Calculated properties

RuLaCa2O6 (#2) was studied in mBJ (remark: not the ground state), where its largest on-site spin moment equals 2.154 μ_B.